According to DFT-r2SCAN, a Na-for-Cu substitution adjacent to a Cu vacancy in cuprite Cu2O (charge -1, atom: Na with 4 O at 2.25 to 2.26 Å and 4 Cu at 2.82 to 2.83 Å, part of the defect) has a Bader charge of Na (ground state) of 0.85 e.
At the DFT-r2SCAN level, Na diffusing interstitially in hexagonal ZrB2 [P6/mmm] shows a Bader charge of Na (at the transition state) of 0.66 e, a magnetic moment of Na (at the transition state) of 0 μB, a relaxation volume (at the transition state) of 18.0 Å³, a shortest Na-Zr distance (at the transition state) of 2.05 Å and a shortest Na-B distance (at the transition state) of 2.16 Å.
At the DFT-r2SCAN level, an additional sodium atom in the amorphous Ta4N matrix (relaxed from the largest voids, mean over sites) (remark: a learned potential made the glass) shows a Bader charge of Na (at the easiest hop's saddle) of 0.69 e, a Bader volume of Na (at the easiest hop's saddle) of 6.9 Å³, a magnetic moment of Na (at the easiest hop's saddle) of 0 μB and a distance from Na to its nearest atom (at the easiest hop's saddle) of 2.40 Å.